Computed values

compound & space group & system & functional & volume [Å³/atom] \\
\hline
ordered TiTa$_{0.5}$Nb$_{0.5}$Ru$_2$ & P4/mmm & under uniaxial strain of -1% in the [110] direction & DFT-r2SCAN & 15.1 \\
PtAgCuAl intermetallic & Pmmm & under uniaxial strain of +3.6% in the [001] direction & DFT-PBE & 15.0 \\